{"formula": "clean Cu(111) vs. amorphous SiO₂ with 4.1 OH/nm²", "case": "initial uptake of HfCl4 after the inhibitor 1,2,4-triazole (100 Pa; a layer with a one-molecule gap in each cell wherever it stays), under 10 Pa of precursor", "xc": "transition-state theory on rev-vdW-DF2//r2SCAN+rVV10 (no better than guessing on published processes)", "remark": "this method missed its lab check on sticking probabilities; first steps on ideal surfaces, not a film's selectivity; one patch of a glass that a learned potential made; the limits are for a further step that takes 1 s or no time; the slab has a lower form; this approach missed its lab check on selectivity; uptake on Cu(111) may be too high", "lower limit of log10 of the uptake rate on Cu(111) over that on SiO2 (250 °C)": -3.1, "lower limit of log10 of the uptake rate on Cu(111) over that on SiO2 (350 °C)": -4.5, "upper limit of log10 of the uptake rate on Cu(111) over that on SiO2 (250 °C)": 0.4, "upper limit of log10 of the uptake rate on Cu(111) over that on SiO2 (350 °C)": 1.0}